Simulation summary

DFT (r2SCAN) run on TiW7 [#123] (remark: metallic, and in good metals electrons carry most of the heat) finished: electronic thermal conductivity by Wiedemann Franz at 300 K = 140 W/(m K), bulk over shear modulus = 2.18, longitudinal sound speed = 5.18 km/s, transverse sound speed = 2.76 km/s, mean sound speed = 3.09 km/s, Debye temperature = 366 K, minimum lattice thermal conductivity = 0.94 W/(m K)
r2SCAN+rVV10 run on Ag2BaSSe3Si [#1] finished: field gradient Vzz (Ba) = -3.55 ×10²¹ V/m², field gradient's asymmetry (Ba) = 0.44, quadrupole coupling size (Ba) = 20.3 MHz, highest NQR line (Ba) = 10.4 MHz, field gradient Vzz (Si) = -0.92 ×10²¹ V/m², field gradient's asymmetry (Si) = 0.71
DFT (r2SCAN) run on LaYIn3 [Cmcm] finished: log moment slope with log volume = -1.24, hydrostatic bulk modulus = 51.6 GPa
DFT (r2SCAN) run on Gd3La13O24 [#1] finished: energy of formation = -3.7 eV/atom
r2SCAN+U run on Bi2CrNiO6 [#14] finished: mean Bader charge (Bi) = 2.02 e, mean Bader charge (Ni) = 1.35 e, mean Bader charge (Cr) = 1.94 e, mean Bader charge (O) = -1.22 e
DFT (r2SCAN) run on Bi5O12Sb2 [#12] finished: reflectance (450 nm) = 17 %, reflectance (550 nm) = 14 %, reflectance (633 nm) = 15 %, reflectance (650 nm) = 15 %
DFT (r2SCAN) run on AgAl3Mg [#11] finished: elastic constant (C46) = 6.4 GPa
DFT (r2SCAN) run on CuTi3S6 [R-3] finished: electrons per atom (filled shells, Cu 3d) = 9.6, band centre from the Fermi level (filled shells, Cu 3d) = -2.74 eV, electrons per atom (filled shells, Ti 3d) = 2.7, band centre from the Fermi level (filled shells, Ti 3d) = -3.59 eV, electrons per atom (filled shells, S 3p) = 4.6, band centre from the Fermi level (filled shells, S 3p) = -3.92 eV